At the GGA-PBE level, NiAs-type chromium monoantimonide (space group P6_3/mmc) shows a lattice constant a of 4.015 Å, a lattice constant c of 5.860 Å, a density of 7.054 g/cm³, a mean distance to the nearest neighbour of 2.742 Å and a shortest distance between two atoms of 2.742 Å. Experimentally, CrSb (P63/mmc) has a = 4.11, c = 5.47 Å (NiAs type) and a density of 7.11 g/cm³.
At the PBE+D3(BJ) level, a free-standing 2D crystal of SnSSe (space group P2_1/m) (1 ML) shows an ionization energy of 6.13 eV.
According to GGA-PBEsol, anti-NiAs-type rhodium monoboride (10-10) (11.6 Å thick film) has a density of states within about 0.2 eV of the Fermi level of 0.196 states/eV per atom.
According to PBE+D3(BJ), a free-standing 2D crystal of InPN2 (space group P3m1) (thickness of 4 layers) (remark: doubtful) has a cleavage energy of 0.36 J/m2.
According to PET-MAD-S 1.6 (machine-learned potential), ZnCd2Te3 (space group Cc) has a formation energy of -0.58 eV/atom.
At the rigid-ion Morse (force field) level, ordered Mg0.5Zn0.5Si0.5Ge0.5O3 (space group R3) shows a bulk modulus of 193 GPa.
According to GGA-PBEsol, C on the N site (site 1 of 3) in NbZrHfN3 (space group C2) (1 out of 15) (remark: doubtful: it includes the strain energy of another functional's geometry) has a substitution energy of 1.90 eV.
At the GGA-PBE level, a (001) film of ScP (about 11 Å thick) shows a lattice constant a of 3.754 Å, a mean distance to the nearest neighbour of 2.617 Å and a height between the outermost atoms of 8.130 Å.
At the MACE-MPA-0 (machine-learned potential) level, neutral Ga on the In site (site 3 of 4) in ordered In0.8Ga0.2P (space group Cm) (supercell size: 30 atoms, reference: pure elements) shows a formation energy of -0.32 eV.
According to GGA-PBE, thortveitite-type copper(II) diphosphate has a density of states within about 0.4 eV of the Fermi level of 0.136 states/eV per atom, a spin polarisation near the Fermi level of -12.79 % and a largest spin moment on one atom of 0.633 μB.
At the GGA-PBEsol level, TlK3Cl4 (space group Pm-3m) shows a bulk modulus of 23 GPa.
According to r²SCAN+SOC, the (110) surface of TlBi (space group F-43m) (14.5 Å film) (remark: doubtful: it includes the strain energy of another functional's geometry) has a surface energy of 0.24 J/m2.